{"compound": "Co2AlSi", "space_group": "Fm-3m", "system": "+1.6% equibiaxial strain in (110)", "method": "HSE06", "average DOS within approximately ±0.2 eV of the Fermi level [states/eV per atom]": 0.201, "near-E_F spin polarization [%]": 22.10, "max. atomic spin moment m_s [μ_B]": 0.947, "strain energy [meV atom⁻¹]": 6.500, "mean in-plane stress (negative in compression) [GPa]": 5.792}
{"compound": "GaAl3BAs5", "space_group": "R3m", "system": "-2.25% biaxial strain in the (0001) plane, other dimensions held", "method": "r2SCAN+D3(BJ)-ATM", "strain energy [meV atom⁻¹]": 13.80, "mean in-plane stress (negative in compression) [GPa]": -4.941}